Relaxed structures from a DFT study of these cases:
- a Si vacancy with added 2 H near the interface of amorphous SiO2 on amorphous InGaZnO4
- a Si vacancy near the interface of amorphous SiO2 on amorphous InGaZnO4

They can include metastable forms and reference structures, such as a clean host or a free molecule. Learned potentials proposed many of the starting structures, and made any amorphous part.

A periodic cell (Ga20H2In20O150Si34Zn20), relaxed in r2SCAN:
246
Lattice="11 0 0 0 11 0 0 0 26.3236" pbc="T T T"
O 4.803 10.313 0.01
Si 9.338 10.101 0.093
O 7.646 9.978 0.167
O 6.752 1.905 0.416
O 9.777 0.565 0.472
O 1.573 7.489 0.515
Zn 8.867 2.171 0.638
O 4.675 3.753 0.563
Zn 0.462 5.793 0.609
Ga 6.311 0.167 0.738
O 2.197 2.526 0.736
O 2.165 10.456 0.82
In 5.419 5.805 0.912
O 9.551 6.04 0.983
O 6.637 7.493 1.144
O 10.024 9.031 1.135
In 8.631 7.592 1.876
Ga 0.948 8.712 1.913
Zn 3.017 3.893 1.999
In 1.935 1.015 2.209
O 9.057 3.26 2.211
O 1.079 4.744 2.212
O 6.079 10.769 2.496
O 4.334 5.406 2.678
O 2.762 8.451 2.841
Zn 4.662 9.362 2.751
Ga 10.711 3.618 2.884
O 10.992 7.476 3.083
O 0.765 10.233 3.141
O 6.017 2.833 3.174
O 0.456 2.005 3.31
O 3.546 10.928 3.352
O 3.151 2.537 3.455
Zn 7.879 2.497 3.501
O 8.18 8.542 3.664
Ga 5.58 4.506 3.794
Zn 3.697 6.984 3.771
O 7.043 5.617 3.928
Zn 0.819 5.912 3.942
Zn 7.445 10.289 3.865
In 5.07 1.197 4.036
O 8.576 0.833 4.239
Ga 2.277 9.838 4.159
O 5.173 8.205 4.315
O 10.398 4.517 4.529
In 10.66 0.619 4.666
In 9.98 8.187 4.778
Zn 6.873 7.392 4.897
O 2.453 6.123 4.952
Ga 2.585 2.202 5.19
O 6.215 10.875 5.297
O 1.756 0.558 5.407
In 8.43 4.918 5.395
O 4.798 4.564 5.46
O 7.315 3.136 5.588
O 2.647 9.009 5.718
O 8.624 6.943 5.843
O 10.486 9.867 5.781
O 4.278 1.863 5.932
Zn 5.103 9.302 6.023
O 0.219 7.013 6.077
O 10.119 1.853 6.329
O 1.902 3.555 6.291
Ga 3.199 4.98 6.309
In 7.94 1.212 6.376
Zn 10.899 3.643 6.371
Ga 1.918 7.519 6.532
Ga 5.67 3.5 6.758
O 6.261 7.945 7.034
O 9.475 4.767 7.306
In 2.024 10.479 7.269
O 3.07 6.402 7.458
Ga 10.009 6.633 7.473
O 6.167 1.823 7.625
O 4.272 10.132 7.589
O 8.12 10.542 7.623
Ga 4.541 0.955 7.694
O 6.617 4.895 7.691
Zn 10.009 9.852 7.672
O 4.035 3.901 7.908
Ga 7.533 8.833 8.027
O 2.769 1.253 8.222
O 1.594 8.611 8.181
O 9.243 8.117 8.284
Zn 10.384 1.65 8.367
Ga 2.42 3.033 8.434
Zn 5.683 6.593 8.413
O 8.521 2.201 8.489
O 0.337 10.984 8.479
Ga 7.964 4 8.649
O 0.576 3.251 8.714
O 0.393 6.163 8.723
Ga 6.895 1.387 9.421
In 2.301 6.959 9.412
Ga 10.774 4.692 9.591
O 4.366 7.637 9.552
O 5.066 0.697 9.686
O 6.861 9.018 9.75
In 4.787 9.613 9.775
O 6.657 3.236 9.948
Zn 4.88 4.079 9.876
O 8.948 4.936 9.927
Zn 0.865 9.611 9.961
O 3.149 3.027 10.233
O 6.255 6.039 10.459
O 3.485 5.558 10.588
O 2.855 10.1 10.751
O 10.243 10.262 10.839
O 7.639 0.595 10.936
In 3.099 1.115 10.944
O 1.347 8.006 11.067
O 0.534 4.964 11.249
Ga 7.918 5.825 11.244
In 8.312 9.508 11.181
Ga 4.768 6.739 11.347
O 9.727 2.473 11.354
Zn 2.345 4.259 11.483
O 8.898 7.305 11.748
Ga 10.515 0.846 11.779
In 7.719 2.575 11.846
O 1.217 1.576 11.901
O 4.737 8.456 12.18
O 5.672 2.523 12.335
In 0.118 6.885 12.32
Zn 10.579 3.781 12.513
O 7.639 4.593 12.595
In 2.616 8.975 12.704
O 3.558 1.152 13.039
O 4.597 5.698 13.087
O 7.47 9.234 13.19
O 2.201 6.87 13.323
O 9.762 10.984 13.33
O 2.441 4.161 13.403
Si 5.066 1.555 13.517
O 5.886 0.144 13.62
O 10.386 5.403 13.595
O 10.442 8.378 13.668
Ga 5.599 9.22 13.725
O 1.265 10.279 13.699
Si 3.098 5.612 13.833
Zn 8.529 7.762 13.835
Zn 7.827 0.128 13.925
In 5.976 4.2 13.864
In 1.841 2.017 13.954
O 8.143 2.068 14.028
O 10.788 2.583 14.041
Si 10.754 9.898 14.094
O 3.831 9.476 14.48
O 5.089 2.551 14.772
Si 9.43 2.537 14.929
Si 9.819 5.441 15.118
O 5.898 7.843 15.091
H 6.026 6.333 15.247
O 8.691 6.567 15.257
O 3.393 5.647 15.416
O 9.103 4.022 15.47
O 6.444 5.442 15.471
H 7.411 5.764 15.501
O 10.253 10.034 15.653
O 2.045 2.3 15.936
Si 3.823 9.911 16.05
O 0.09 5.61 16.106
O 9.701 1.566 16.192
O 5.22 10.719 16.276
O 2.546 10.794 16.441
O 7.803 10.855 16.374
O 6.37 8.086 16.472
Si 9.43 0.035 16.613
Si 3.603 5.22 16.956
Si 2.344 1.27 17.111
O 4.459 3.88 17.055
O 3.87 8.672 17.082
Si 6.422 0.285 17.178
O 6.255 1.884 17.322
Si 0.587 5.492 17.619
Si 5.133 7.786 17.565
O 2.152 5.06 17.668
O 4.548 6.305 17.703
Si 4.933 2.627 17.918
O 3.686 1.596 17.984
O 9.863 10.799 18.142
O 1.128 1.187 18.173
O 0.479 6.97 18.288
O 10.644 4.478 18.475
O 6.441 10.709 18.69
Si 10.836 0.769 19.021
O 5.834 8.213 18.978
O 9.941 2.073 19.374
O 5.351 3.119 19.409
O 2.572 8.011 19.591
Si 1.099 7.343 19.718
Si 10.335 3.579 19.782
Si 5.866 9.653 19.764
O 4.316 9.914 20.177
O 0.296 0.024 20.369
O 3.122 4.043 20.433
O 0.144 8.397 20.484
O 1.253 5.994 20.589
O 0.665 3.46 20.69
Si 4.705 3.874 20.663
O 9.152 4.201 20.729
O 5.275 5.384 20.837
Si 3.327 8.8 20.791
Si 1.756 4.555 21.098
O 6.678 9.746 21.157
Si 0.614 9.737 21.275
O 2.192 9.586 21.635
O 4.108 7.691 21.693
O 4.973 3.039 22.021
Si 5.04 6.42 22.054
Si 8.844 3.988 22.304
O 6.514 6.945 22.416
O 7.555 3.051 22.526
O 1.925 4.7 22.694
O 10.844 9.856 22.671
Si 6.749 10.35 22.688
O 6.084 0.829 22.776
O 8.937 8.04 22.847
Si 6.123 2.423 22.97
O 10.174 3.425 23.026
O 8.335 10.598 22.974
O 8.559 5.414 23.093
Si 7.875 6.903 23.243
O 4.376 5.588 23.306
Si 9.45 9.505 23.365
O 6.119 9.363 23.782
Si 2.931 5.076 23.886
O 5.794 2.834 24.509
Si 10.598 3.438 24.598
O 2.367 6.373 24.696
O 0.775 2.357 24.83
O 2.997 3.725 24.796
O 7.593 6.968 24.847
O 9.707 9.512 24.951
O 3.029 0.946 25.126
O 2.851 9.104 25.074
O 10.935 4.931 25.187
Si 2.284 2.39 25.441
O 9.168 3.165 25.352
In 8.727 5.274 25.615
In 6.183 8.487 25.618
Si 2.765 7.588 25.697
Si 3.191 10.494 25.89
Si 5.971 3.208 26.076
O 4.321 7.282 26.163
O 6.889 4.562 26.264

A periodic cell (Ga20H2In20O150Si34Zn20, charge +1, net moment 1 μB), relaxed in r2SCAN:
246
Lattice="11 0 0 0 11 0 0 0 26.3236" pbc="T T T"
O 4.781 10.306 0.04
Si 9.337 10.095 0.094
O 7.644 9.983 0.17
O 9.786 0.565 0.431
O 6.744 1.906 0.426
O 1.569 7.493 0.515
Zn 8.861 2.16 0.619
O 4.658 3.764 0.579
Zn 0.47 5.8 0.588
Ga 6.301 0.168 0.729
O 2.182 2.53 0.73
O 2.131 10.449 0.816
In 5.422 5.816 0.925
O 9.565 6.038 1
O 6.666 7.485 1.147
O 10.022 9.05 1.162
In 8.654 7.59 1.903
Ga 0.936 8.738 1.896
Zn 3.018 3.9 1.982
In 1.915 1.027 2.195
O 9.062 3.248 2.194
O 1.081 4.755 2.203
O 6.071 10.797 2.492
O 4.322 5.428 2.68
Zn 4.638 9.396 2.7
O 2.732 8.475 2.828
Ga 10.707 3.634 2.867
O 10.976 7.501 3.087
O 0.747 10.262 3.145
O 6.022 2.865 3.17
O 0.472 2.038 3.331
O 3.53 10.955 3.328
Zn 7.877 2.502 3.487
O 3.163 2.56 3.453
Zn 3.687 7.013 3.741
O 8.181 8.562 3.682
Ga 5.572 4.532 3.788
O 7.03 5.652 3.926
Zn 0.815 5.931 3.904
Zn 7.428 10.307 3.852
In 5.049 1.234 4.013
Ga 2.269 9.861 4.141
O 8.573 0.842 4.24
O 5.154 8.244 4.258
O 10.375 4.55 4.505
In 10.658 0.627 4.654
In 9.986 8.205 4.794
O 2.436 6.162 4.944
Zn 6.859 7.432 4.87
Ga 2.568 2.229 5.177
O 6.194 10.92 5.278
O 1.76 0.581 5.407
In 8.41 4.944 5.38
O 4.785 4.592 5.453
O 7.308 3.153 5.589
O 2.668 9.045 5.702
O 10.508 9.882 5.796
O 4.268 1.908 5.938
O 8.631 6.961 5.861
Zn 5.063 9.365 5.954
O 0.233 7.03 6.101
O 10.129 1.871 6.312
O 1.872 3.585 6.268
Zn 10.877 3.668 6.313
Ga 3.169 4.978 6.272
In 7.934 1.221 6.364
Ga 1.951 7.54 6.486
Ga 5.647 3.495 6.733
O 6.219 7.975 6.92
O 9.456 4.772 7.299
In 2.007 10.51 7.256
O 3.19 6.449 7.402
Ga 9.999 6.643 7.469
O 6.158 1.831 7.622
O 4.255 10.16 7.571
O 8.088 10.525 7.602
Ga 4.526 0.981 7.693
O 6.556 4.914 7.673
Zn 9.981 9.864 7.673
O 4.008 3.938 7.919
Zn 5.343 6.579 8.049
Ga 7.496 8.794 7.974
O 1.609 8.62 8.157
O 2.763 1.281 8.255
Zn 10.406 1.683 8.327
O 9.218 8.122 8.294
O 8.53 2.212 8.452
Ga 2.433 3.064 8.498
O 0.324 10.99 8.475
Ga 7.957 4.026 8.596
O 0.382 6.152 8.727
O 0.592 3.258 8.785
Ga 6.912 1.397 9.391
In 2.257 6.987 9.373
O 4.371 7.618 9.47
Ga 10.758 4.697 9.63
O 5.08 0.693 9.695
O 6.837 9.005 9.703
In 4.761 9.607 9.719
O 6.701 3.234 9.922
Zn 4.942 4.128 9.895
O 8.922 4.944 9.919
Zn 0.911 9.67 9.966
O 3.197 3.072 10.287
O 3.342 5.627 10.577
O 6.153 5.871 10.575
O 2.838 10.134 10.736
O 7.681 0.627 10.908
O 10.272 10.278 10.855
In 3.155 1.141 10.957
In 8.337 9.541 11.035
O 1.352 8.029 11.081
Ga 7.874 5.83 11.218
O 0.484 4.99 11.311
Ga 4.699 6.744 11.258
O 9.746 2.516 11.417
Zn 2.329 4.279 11.526
O 8.872 7.32 11.686
Ga 10.523 0.873 11.768
In 7.722 2.623 11.819
O 1.236 1.552 11.93
O 4.702 8.516 12.002
O 5.671 2.641 12.282
In 0.113 6.913 12.321
Zn 10.55 3.839 12.595
O 7.688 4.639 12.641
In 2.631 8.929 12.685
O 4.413 5.663 13.02
O 3.601 1.25 13.059
O 7.528 9.367 13.078
O 9.89 0.054 13.383
O 2.112 6.881 13.436
Ga 5.665 9.323 13.417
O 5.919 0.246 13.516
Si 5.115 1.676 13.49
O 2.303 4.158 13.47
O 10.214 5.521 13.635
Zn 8.508 7.744 13.657
O 10.389 8.403 13.662
Zn 7.892 0.182 13.835
In 5.95 4.381 13.774
O 1.36 10.186 13.754
Si 3 5.591 13.9
In 1.809 1.973 13.956
O 8.189 2.08 14.019
O 6.434 7.336 14.004
Si 10.816 9.896 14.112
O 10.816 2.738 14.174
O 4.105 9.261 14.475
O 5.233 2.695 14.739
O 6.004 6.414 14.844
Si 9.413 2.568 14.979
Si 9.769 5.427 15.175
O 8.73 6.701 15.382
O 8.976 4.057 15.511
O 3.39 5.575 15.48
O 10.377 10.055 15.681
O 2.195 1.769 15.897
O 0.054 5.562 16.122
H 8.008 6.695 16.056
Si 4.209 9.665 16.059
O 9.706 1.586 16.229
O 5.398 10.757 16.162
O 7.908 10.78 16.405
Si 9.517 0.03 16.632
O 2.88 10.307 16.699
O 4.78 8.394 16.864
Si 3.55 5.081 17.021
O 4.489 3.782 17.07
Si 6.533 0.225 17.198
Si 2.532 0.86 17.151
O 6.364 1.818 17.411
O 6.875 6.755 17.357
O 2.071 4.816 17.635
Si 0.574 5.433 17.635
Si 4.992 2.53 17.949
Si 5.412 7.339 17.887
O 3.819 1.421 17.99
O 4.317 6.162 17.962
H 7.455 6.593 18.11
O 1.299 0.842 18.198
O 0.591 6.942 18.23
O 9.915 10.752 18.16
O 10.55 4.53 18.506
O 6.464 10.484 18.635
Si 10.941 0.671 19.032
O 10.117 2.043 19.267
O 5.823 8.03 19.307
O 5.37 3.069 19.432
O 2.614 8.085 19.53
Si 1.174 7.354 19.671
Si 10.346 3.545 19.778
Si 5.89 9.582 19.848
O 4.351 9.923 20.228
O 3.138 3.986 20.441
O 0.179 8.369 20.441
O 0.269 -0.001 20.45
O 1.369 6.008 20.531
O 0.668 3.505 20.689
Si 4.717 3.826 20.685
O 9.111 4.071 20.706
O 5.29 5.34 20.846
Si 3.345 8.798 20.798
Si 1.792 4.564 21.093
O 6.728 9.788 21.202
Si 0.621 9.684 21.302
O 4.076 7.643 21.682
O 2.2 9.551 21.651
O 4.973 2.996 22.043
Si 5.036 6.395 22.05
Si 8.831 3.944 22.299
O 6.502 6.948 22.397
O 7.55 3.01 22.557
O 1.932 4.729 22.685
O 10.86 9.758 22.701
Si 6.777 10.35 22.747
O 8.915 8.018 22.844
O 6.087 0.81 22.869
Si 6.117 2.407 23.016
O 10.175 3.413 23.017
O 8.546 5.394 23.024
O 8.364 10.59 23.036
Si 7.862 6.869 23.226
O 4.387 5.566 23.309
Si 9.454 9.459 23.394
O 6.133 9.334 23.804
Si 2.937 5.07 23.891
O 5.779 2.862 24.536
Si 10.588 3.438 24.591
O 2.383 6.361 24.713
O 0.761 2.356 24.829
O 2.99 3.71 24.785
O 7.58 6.915 24.832
O 9.706 9.44 24.98
O 3.017 0.937 25.131
O 2.849 9.098 25.075
O 10.923 4.933 25.177
O 9.154 3.171 25.342
Si 2.271 2.383 25.435
In 8.721 5.268 25.645
In 6.202 8.467 25.634
Si 2.77 7.586 25.705
Si 3.175 10.487 25.895
Si 5.961 3.215 26.105
O 4.325 7.292 26.183
O 6.89 4.556 26.314

A periodic cell (Ga20H2In20O150Si34Zn20, charge +1, net moment 1 μB), relaxed in r2SCAN:
246
Lattice="11 0 0 0 11 0 0 0 26.3236" pbc="T T T"
O 4.785 10.29 0.042
Si 9.335 10.081 0.085
O 7.642 9.965 0.17
O 9.784 0.548 0.436
O 6.759 1.897 0.455
O 1.571 7.485 0.514
O 4.662 3.733 0.592
Zn 0.464 5.796 0.589
Ga 6.308 0.156 0.731
Zn 8.869 2.145 0.651
O 2.18 2.523 0.74
O 2.13 10.438 0.818
In 5.422 5.791 0.9
O 9.556 6.029 0.998
O 6.66 7.462 1.147
O 10.027 9.031 1.142
In 8.648 7.585 1.901
Ga 0.937 8.741 1.89
Zn 3.021 3.9 1.983
In 1.906 1.024 2.197
O 9.068 3.257 2.208
O 1.087 4.763 2.209
O 6.066 10.806 2.494
O 4.327 5.436 2.671
Zn 4.63 9.41 2.692
O 2.721 8.482 2.831
Ga 10.712 3.647 2.879
O 10.975 7.504 3.085
O 0.742 10.27 3.144
O 6.027 2.891 3.18
O 0.479 2.051 3.342
O 3.522 10.964 3.327
Zn 7.878 2.524 3.502
O 3.168 2.57 3.453
Zn 3.693 7.022 3.729
O 8.191 8.588 3.671
Ga 5.582 4.562 3.788
O 7.044 5.68 3.919
Zn 0.828 5.946 3.905
Zn 7.424 10.329 3.858
In 5.039 1.257 4
Ga 2.264 9.867 4.145
O 8.576 0.86 4.249
O 5.152 8.263 4.243
O 10.384 4.572 4.514
In 10.662 0.644 4.665
In 9.996 8.223 4.789
O 2.443 6.19 4.949
Zn 6.864 7.465 4.851
Ga 2.563 2.252 5.174
O 6.181 10.953 5.269
O 1.768 0.6 5.408
In 8.424 4.984 5.38
O 4.797 4.643 5.457
O 7.32 3.194 5.591
O 2.687 9.066 5.71
O 10.559 9.888 5.791
O 4.27 1.953 5.931
O 8.639 6.999 5.864
Zn 5.05 9.404 5.934
O 0.245 7.055 6.117
O 10.133 1.897 6.317
O 1.871 3.613 6.26
Zn 10.879 3.695 6.332
Ga 3.168 4.998 6.269
In 7.941 1.261 6.366
Ga 1.96 7.569 6.505
Ga 5.66 3.538 6.729
O 6.224 8.014 6.874
O 9.459 4.816 7.311
In 2.013 10.539 7.26
O 3.193 6.462 7.416
Ga 10.021 6.673 7.489
O 8.122 10.534 7.539
O 6.159 1.873 7.615
O 4.263 10.213 7.564
Ga 4.517 1.037 7.675
O 6.56 4.959 7.674
Zn 10.003 9.88 7.659
O 4.012 3.973 7.921
Ga 7.503 8.822 7.935
Zn 5.325 6.617 7.955
O 1.635 8.643 8.175
O 2.76 1.324 8.254
Zn 10.399 1.707 8.338
O 9.223 8.149 8.304
O 8.525 2.267 8.445
O 0.329 0.018 8.465
Ga 2.436 3.102 8.513
Ga 7.973 4.085 8.601
O 0.411 6.175 8.748
O 0.593 3.289 8.779
Ga 6.887 1.48 9.386
In 2.279 7.012 9.41
O 4.399 7.681 9.4
O 5.066 0.772 9.695
Ga 10.789 4.72 9.662
O 6.838 9.068 9.655
In 4.766 9.686 9.701
O 6.696 3.305 9.937
Zn 4.946 4.207 9.901
O 8.953 4.951 9.95
Zn 0.947 9.711 9.979
O 3.201 3.146 10.298
O 6.222 5.929 10.594
O 3.459 5.718 10.688
O 2.846 10.188 10.719
O 7.693 0.698 10.856
O 10.313 10.335 10.852
In 3.172 1.199 10.969
In 8.368 9.616 10.953
Ga 4.818 6.918 11.136
O 1.376 8.053 11.104
O 0.546 5.031 11.325
Ga 7.926 5.848 11.261
O 9.784 2.552 11.417
Zn 2.393 4.363 11.578
O 8.908 7.326 11.715
Ga 10.57 0.913 11.789
In 7.757 2.655 11.806
O 1.27 1.623 11.949
O 4.737 8.594 11.958
O 5.716 2.613 12.347
In 0.115 6.96 12.364
Zn 10.616 3.853 12.598
O 7.693 4.658 12.686
In 2.662 8.945 12.704
O 7.603 9.511 12.902
O 3.622 1.243 13.07
O 9.938 0.122 13.399
O 4.613 5.769 13.441
O 2.192 6.871 13.438
Ga 5.731 9.317 13.438
Si 5.13 1.639 13.54
O 2.45 4.173 13.496
O 5.929 0.224 13.634
O 10.274 5.514 13.643
Zn 8.395 7.838 13.647
O 10.355 8.439 13.677
O 1.359 10.198 13.741
Zn 7.927 0.218 13.782
In 6.014 4.28 13.849
In 1.848 2.01 13.977
O 8.201 2.113 13.992
Si 3.061 5.618 14.03
Si 10.819 9.923 14.115
O 10.841 2.764 14.193
H 5.755 7.086 14.251
O 6.428 7.786 14.271
O 4.03 9.309 14.419
O 5.227 2.641 14.806
Si 9.422 2.585 14.969
Si 9.777 5.43 15.165
O 8.76 6.719 15.343
O 8.952 4.071 15.481
O 3.155 5.582 15.65
O 10.379 10.087 15.686
O 2.183 1.841 15.929
H 8.077 6.742 16.032
Si 4.068 9.625 16.016
O 5.974 5.685 16.103
O 9.675 1.605 16.228
O 0.028 5.519 16.158
O 5.358 10.565 16.252
O 7.882 10.785 16.365
Si 9.485 0.044 16.621
O 2.763 10.336 16.629
O 4.396 8.261 16.832
O 6.481 6.558 16.975
O 4.361 3.699 17.129
Si 3.398 4.978 17.128
Si 6.509 0.162 17.19
Si 2.461 0.868 17.151
O 6.275 1.749 17.388
Si 0.482 5.37 17.686
O 1.939 4.667 17.765
Si 5.12 7.28 17.85
O 3.757 1.333 18.034
Si 4.921 2.449 17.978
O 4.142 6.051 18.122
O 1.214 0.861 18.18
O 9.849 10.755 18.158
O 0.562 6.887 18.256
O 10.406 4.518 18.541
O 6.543 10.463 18.651
Si 10.878 0.659 19.04
O 5.864 7.982 19.098
O 10.047 2.018 19.317
O 5.333 2.989 19.452
O 2.601 8.056 19.507
Si 1.167 7.313 19.678
Si 10.265 3.526 19.813
Si 5.924 9.501 19.783
O 4.381 9.837 20.142
O 0.247 10.965 20.439
O 3.107 3.909 20.475
O 0.185 8.336 20.451
O 1.399 5.99 20.558
O 0.613 3.508 20.687
Si 4.691 3.764 20.702
O 9.045 4.035 20.764
O 5.264 5.278 20.847
Si 3.35 8.764 20.765
Si 1.767 4.526 21.105
O 6.717 9.643 21.173
Si 0.629 9.659 21.292
O 4.1 7.611 21.635
O 2.221 9.547 21.613
Si 5.031 6.348 22.041
O 4.96 2.948 22.066
Si 8.802 3.896 22.356
O 6.503 6.881 22.393
O 7.533 2.955 22.632
O 1.901 4.683 22.701
O 10.879 9.715 22.701
Si 6.776 10.272 22.698
O 6.081 0.734 22.791
O 8.927 7.964 22.847
Si 6.095 2.325 23.026
O 10.163 3.372 23.044
O 8.365 10.529 22.964
O 8.528 5.345 23.097
Si 7.853 6.836 23.242
O 4.361 5.546 23.303
Si 9.459 9.418 23.372
O 6.143 9.285 23.786
Si 2.913 5.054 23.892
O 5.731 2.724 24.558
Si 10.593 3.414 24.613
O 2.367 6.359 24.7
O 0.768 2.332 24.839
O 2.986 3.708 24.805
O 7.572 6.914 24.845
O 9.69 9.442 24.961
O 3.025 0.929 25.141
O 2.85 9.09 25.074
O 10.931 4.913 25.186
Si 2.275 2.372 25.446
O 9.165 3.152 25.376
In 8.719 5.25 25.642
In 6.198 8.452 25.634
Si 2.765 7.575 25.698
Si 3.177 10.475 25.899
Si 5.95 3.173 26.099
O 6.862 4.535 26.236
O 4.32 7.271 26.169

A periodic cell (Ga20H2In20O150Si34Zn20, charge +2), relaxed in r2SCAN:
246
Lattice="11 0 0 0 11 0 0 0 26.3236" pbc="T T T"
Si 9.332 10.119 0.091
O 4.76 10.315 0.086
O 7.638 10 0.184
O 9.783 0.586 0.441
O 6.742 1.928 0.451
O 1.576 7.51 0.52
Zn 8.861 2.181 0.621
O 4.652 3.782 0.598
Zn 0.477 5.824 0.554
Ga 6.296 0.187 0.733
O 2.177 2.543 0.742
O 2.103 10.448 0.838
In 5.422 5.832 0.914
O 9.576 6.065 0.995
O 6.665 7.501 1.149
O 10.032 9.078 1.155
In 8.657 7.615 1.888
Ga 0.939 8.789 1.871
Zn 3.036 3.92 1.974
In 1.923 1.054 2.203
O 9.092 3.303 2.173
O 1.108 4.795 2.185
O 6.069 10.84 2.505
O 4.334 5.471 2.691
Zn 4.639 9.438 2.679
O 2.741 8.513 2.826
Ga 10.734 3.678 2.852
O 10.989 7.562 3.097
O 6.023 2.918 3.182
O 0.74 10.291 3.183
O 0.504 2.09 3.346
O 3.531 10.993 3.356
O 3.181 2.595 3.464
Zn 7.885 2.586 3.452
Zn 3.7 7.054 3.733
O 8.182 8.599 3.659
Ga 5.591 4.589 3.791
Zn 0.848 5.99 3.842
Zn 7.475 10.366 3.814
O 7.05 5.708 3.922
In 5.067 1.275 4.019
Ga 2.281 9.873 4.141
O 8.58 0.928 4.194
O 5.152 8.301 4.268
O 10.412 4.621 4.487
In 10.658 0.671 4.635
Zn 6.879 7.494 4.837
In 9.987 8.268 4.791
O 2.432 6.213 4.947
Ga 2.561 2.24 5.171
O 6.266 10.979 5.282
O 1.732 0.608 5.447
In 8.45 5.007 5.365
O 4.818 4.656 5.474
O 7.349 3.23 5.573
O 2.629 9.088 5.724
O 10.166 10.012 5.809
O 4.253 1.921 5.945
O 8.645 7.011 5.872
Zn 5.113 9.442 5.929
O 0.229 7.158 6.147
Ga 3.172 5.006 6.235
In 7.968 1.265 6.311
O 10.154 1.951 6.269
O 1.903 3.609 6.287
Zn 10.905 3.747 6.272
Ga 1.964 7.572 6.509
Ga 5.708 3.56 6.732
O 6.252 8.058 6.906
O 9.499 4.836 7.311
In 2.068 10.565 7.286
O 3.164 6.437 7.417
Ga 9.986 6.723 7.482
O 4.277 10.231 7.532
O 6.217 1.906 7.567
Ga 4.587 1.054 7.697
O 6.607 4.959 7.699
Zn 9.925 9.984 7.731
O 4.084 3.975 7.947
Zn 5.364 6.582 7.905
O 7.935 10.706 7.865
Ga 7.468 8.863 8.034
O 1.677 8.671 8.214
Zn 10.507 1.772 8.257
O 9.202 8.226 8.3
O 0.352 0.046 8.45
O 2.825 1.333 8.364
O 8.63 2.251 8.411
Ga 2.498 3.143 8.508
Ga 8.014 4.033 8.595
O 0.664 3.326 8.8
O 0.364 6.246 8.781
Ga 7.109 1.245 9.25
O 4.431 7.652 9.331
In 2.269 7.008 9.405
O 5.191 0.711 9.635
Ga 10.796 4.742 9.64
In 4.775 9.662 9.662
O 6.816 8.924 9.778
O 6.801 3.147 9.894
Zn 5.076 4.035 9.907
O 8.959 4.94 9.946
Zn 0.943 9.66 9.938
O 3.272 3.172 10.326
O 6.178 5.769 10.641
O 2.882 10.146 10.698
In 3.139 1.178 10.847
O 3.356 5.823 10.779
O 10.285 10.21 10.798
O 7.779 0.566 10.884
Ga 4.831 6.899 11.022
O 1.375 8.058 11.135
In 8.362 9.467 11.062
O 0.55 4.982 11.325
Ga 7.914 5.773 11.268
O 9.773 2.507 11.399
Zn 2.43 4.349 11.604
Ga 10.481 0.828 11.668
In 7.742 2.547 11.748
O 8.884 7.278 11.725
O 1.218 1.465 11.853
O 4.726 8.525 11.951
O 5.695 2.59 12.308
In 0.187 6.877 12.36
Zn 10.655 3.778 12.587
O 7.728 4.567 12.682
In 2.66 8.943 12.674
O 3.588 1.175 12.974
O 7.56 9.321 13.124
O 9.884 0.021 13.328
O 4.57 5.612 13.428
Ga 5.678 9.277 13.395
O 5.918 0.173 13.469
Si 5.084 1.576 13.457
O 2.396 4.211 13.516
O 2.186 6.914 13.503
O 10.268 5.478 13.643
Zn 8.547 7.717 13.671
O 10.443 8.38 13.669
O 1.354 10.242 13.776
Zn 7.885 0.146 13.865
In 1.718 1.57 13.919
In 6.12 4.112 13.874
O 6.343 7.339 13.936
O 8.177 2.051 14.009
Si 2.969 5.613 14.087
Si 10.797 9.89 14.102
O 10.845 2.659 14.155
O 4.092 9.233 14.441
O 5.652 6.425 14.559
O 5.213 2.522 14.771
Si 9.431 2.522 14.949
Si 9.777 5.385 15.167
O 8.686 6.632 15.337
O 8.97 4.013 15.468
O 3.234 5.658 15.672
O 10.341 10.047 15.661
O 2.205 1.658 15.843
H 7.985 6.654 16.032
Si 4.194 9.588 16.046
O 9.707 1.565 16.218
O 0.022 5.529 16.157
O 5.386 10.674 16.158
O 7.883 10.788 16.374
Si 9.49 0.016 16.634
O 2.869 10.222 16.701
O 4.755 8.28 16.803
Si 2.509 0.782 17.133
O 4.421 3.768 17.091
Si 6.504 0.203 17.187
Si 3.457 5.055 17.162
O 6.71 6.548 17.23
O 6.305 1.796 17.389
Si 0.501 5.403 17.69
O 1.982 4.743 17.758
H 7.143 5.969 17.869
Si 5.356 7.264 17.89
O 3.777 1.372 17.976
Si 4.935 2.495 17.954
O 4.23 6.128 18.108
O 1.258 0.784 18.153
O 9.876 10.728 18.159
O 0.533 6.921 18.252
O 10.441 4.519 18.527
O 6.469 10.473 18.626
Si 10.919 0.641 19.026
O 5.863 8.004 19.242
O 10.106 2.017 19.259
O 5.317 3.031 19.434
O 2.567 8.072 19.515
Si 1.13 7.343 19.687
Si 10.301 3.515 19.797
Si 5.891 9.547 19.822
O 4.343 9.873 20.168
O 0.27 10.984 20.442
O 3.117 3.994 20.463
O 0.148 8.364 20.461
O 1.333 6.003 20.551
O 0.64 3.501 20.682
Si 4.694 3.803 20.7
O 9.061 4.016 20.725
Si 3.328 8.772 20.771
O 5.309 5.301 20.851
Si 1.76 4.558 21.107
O 6.7 9.758 21.193
Si 0.617 9.675 21.31
O 4.075 7.612 21.634
O 2.201 9.535 21.641
Si 5.033 6.373 22.039
O 4.946 2.97 22.055
Si 8.803 3.926 22.324
O 6.489 6.939 22.402
O 7.52 3.003 22.605
O 1.896 4.716 22.701
O 10.859 9.765 22.71
Si 6.762 10.336 22.734
O 8.911 8.014 22.846
O 6.066 0.791 22.862
Si 6.087 2.386 23.035
O 10.16 3.402 23.023
O 8.535 5.388 23.03
O 8.35 10.581 23.006
Si 7.855 6.866 23.226
O 4.362 5.558 23.294
Si 9.444 9.461 23.386
O 6.124 9.33 23.804
Si 2.917 5.071 23.891
O 5.736 2.826 24.558
Si 10.58 3.443 24.593
O 2.376 6.369 24.715
O 0.751 2.36 24.842
O 2.979 3.719 24.799
O 7.577 6.921 24.833
O 9.683 9.462 24.976
O 2.843 9.112 25.084
O 3.002 0.941 25.157
O 10.918 4.941 25.17
O 9.145 3.187 25.346
Si 2.26 2.392 25.445
In 8.718 5.279 25.648
In 6.209 8.473 25.631
Si 2.77 7.595 25.702
Si 3.159 10.492 25.916
Si 5.947 3.222 26.112
O 4.327 7.302 26.174
O 6.875 4.567 26.294
